Calculated properties

HSE06 gives a neutral Sn-on-Ge antisite (site 3 of 12) in SnGe12Si3 in P3m1 (64-atom cell, from the pure elements) (remark: doubtful: it includes the strain energy of another functional's geometry) a defect formation energy of 0.30 eV.
PET-MAD-S 1.6 (machine-learned potential) predicts that neutral fluorine at an interstitial site in ordered Hg0.25Zn0.75Te in Pmm2 (relative to the pure elements, supercell of 32 atoms) has a defect formation energy of -2.11 eV.
LAK predicts that a neutral vacancy on the phosphorus sublattice (next to 4 Ga) in Ga4AlP2As3 in P1 (relative to the pure elements, supercell of 30 atoms) (remark: doubtful: it includes the strain energy of another functional's geometry) has a defect formation energy of 3.74 eV.
SevenNet-l3i5 (machine-learned potential) predicts that a neutral vacancy on the zinc sublattice in zinc fluorotitanate (ZnTiF6) in Fm-3m (relative to the pure elements, supercell of 32 atoms) has a defect formation energy of 8.27 eV.
MACE-MPA-0 (machine-learned potential) gives a neutral Sn-on-K antisite in K2TaSnO6 in Fm-3m (30-atom cell, from the pure elements) a defect formation energy of -1.47 eV.
rVV10 gives a neutral tellurium antisite on the selenium site (site 2 of 4) in TaMo3Se4Te4 in P1 (relative to the pure elements, supercell of 24 atoms) (remark: doubtful: it relaxed to a cell whose proportions differ from the given one's by over 8%) a defect formation energy of 0.76 eV.
PET-OMat-S (machine-learned potential) gives a neutral vacancy on the phosphorus sublattice in In2Al2PSb3 in P-4m2 (relative to the pure elements, supercell of 32 atoms) a defect formation energy of 2.11 eV.
LAK predicts that a neutral vacancy on the sodium sublattice in RbNa2Au3Bi2 in R-3m (relative to the pure elements, supercell of 32 atoms) (remark: doubtful: it includes the strain energy of another functional's geometry) has a defect formation energy of 0.85 eV.
PBEsol predicts that a neutral vacancy on the lanthanum sublattice in La2Pt8P in Cm (relative to the pure elements, supercell of 33 atoms) has a defect formation energy of 5.77 eV.
r2SCAN predicts that a neutral Al vacancy (site 1 of 5) in WMoAl10 in P312 (36-atom cell, from the pure elements) has a defect formation energy of 2.07 eV.
r2SCAN gives a neutral native magnesium interstitial in MgNiSi in P4/nmm (relative to the pure elements, supercell of 48 atoms) (remark: doubtful: a label or description may not fit the structure that was computed) a defect formation energy of 1.07 eV.
MACE-MPA-0 (machine-learned potential) gives a neutral Ga vacancy (site 4 of 4) in InGa4AsSb4 in Cm (30-atom cell, from the pure elements) a defect formation energy of 1.36 eV.
r²SCAN+rVV10 gives a neutral native tungsten interstitial in manganese tungsten oxide (MnWO4) in Cmcm (relative to the pure elements, supercell of 36 atoms) (remark: not the ground state) a defect formation energy of 5.22 eV.
r²SCAN+SOC predicts that a neutral vacancy on the lanthanum sublattice (next to 6 Te) in La4PoTe3 in Pm-3m (relative to the pure elements, supercell of 32 atoms) (remark: doubtful: it includes the strain energy of another functional's geometry) has a defect formation energy of 1.64 eV.
LDA predicts that a neutral vacancy on the arsenic sublattice (site 2 of 4) in Ga4AlAs4Sb in R3m (relative to the pure elements, supercell of 30 atoms) (remark: doubtful: it includes the strain energy of another functional's geometry) has a defect formation energy of 4.11 eV.
PBEsol gives a neutral vacancy on the indium sublattice (site 1 of 5) in In5Ga2P6As in R3m (relative to the pure elements, supercell of 42 atoms) a defect formation energy of 3.97 eV.
PBEsol gives a neutral vacancy on the lanthanum sublattice in LaAg4Sn in F-43m (relative to the pure elements, supercell of 24 atoms) a defect formation energy of 1.81 eV.
HSE06 predicts that a neutral vacancy on the gold sublattice (next to 6 Au and 6 Pt) in Pt4Au5 in I4/mmm (27-atom cell, Pt-rich growth conditions) (remark: doubtful: it includes the strain energy of another functional's geometry) has a defect formation energy of 1.23 eV.
r2SCAN gives a neutral vacancy on the silicon sublattice (next to 1 Nb, 5 Si and 4 Ti) in HfTiNbSi6 in Cm (relative to the pure elements, supercell of 36 atoms) a defect formation energy of 1.99 eV.
LDA predicts that a neutral vacancy on the barium sublattice (site 1 of 2) in Ba3InSb2O9 in P-3m1 (relative to the pure elements, supercell of 45 atoms) (remark: doubtful: it includes the strain energy of another functional's geometry) has a defect formation energy of 5.97 eV.
optB88-vdW predicts that a neutral vacancy on the rhodium sublattice in V6RhGa in Pm-3 (relative to the pure elements, supercell of 32 atoms) (remark: doubtful: it includes the strain energy of another functional's geometry) has a defect formation energy of 4.14 eV.
PET-OMAD-S (machine-learned potential) predicts that a neutral vacancy on the nitrogen sublattice (site 2 of 5) in ZrTi3NbN5 in R3m (relative to the pure elements, supercell of 40 atoms) has a defect formation energy of 2.90 eV.
PET-OMat-S (machine-learned potential) predicts that a neutral Te vacancy (site 2 of 2) in Y8Si3PTe4 in R-3m (32-atom cell, from the pure elements) has a defect formation energy of 3.70 eV.
HSE06 gives neutral hydrogen at an interstitial site in RuAgO3 in Pmmm (relative to the pure elements, supercell of 30 atoms) (remark: doubtful: it includes the strain energy of another functional's geometry) a defect formation energy of -0.55 eV.
SCAN+rVV10 gives a neutral vacancy on the zinc sublattice (site 1 of 4) in ordered ZnS0.75Te0.25 in R3m (relative to the pure elements, supercell of 32 atoms) (remark: doubtful: it includes the strain energy of another functional's geometry) a defect formation energy of 2.40 eV.
PBEsol predicts that a neutral native copper interstitial in BaCu2O3 in Cmmm (relative to the pure elements, supercell of 36 atoms) has a defect formation energy of 0.82 eV.
MACE-MPA-0 (machine-learned potential) predicts that a neutral Zn vacancy in Mg2ZnO3 in P-3m1 (24-atom cell, from the pure elements) has a defect formation energy of 4.05 eV.
PBEsol gives a neutral vacancy on the magnesium sublattice in ordered Mg0.25Zn0.75Pd in P4/mmm (relative to the pure elements, supercell of 32 atoms) a defect formation energy of 2.27 eV.
HSE06 gives a neutral vacancy on the silicon sublattice (site 2 of 3) in Ru6ZnSi5 in C2/m (relative to the pure elements, supercell of 24 atoms) (remark: doubtful: it includes the strain energy of another functional's geometry) a defect formation energy of 3.68 eV.
HSE06 predicts that a neutral Hg-on-S antisite in CdHgSTe in I212121 (32-atom cell, from the pure elements) (remark: doubtful: it includes the strain energy of another functional's geometry) has a defect formation energy of 2.38 eV.
BEEF-vdW predicts that a neutral Sc-on-In antisite (10-fold site) in Sc3Co2In4 in P-6 (27-atom cell, from the pure elements) (remark: doubtful: it includes the strain energy of another functional's geometry) has a defect formation energy of -0.09 eV.
PBEsol gives a neutral vacancy on the scandium sublattice (site 1 of 4) in ordered Sc3.5Ga1.5N in Cmmm (relative to the pure elements, supercell of 24 atoms) a defect formation energy of 2.83 eV.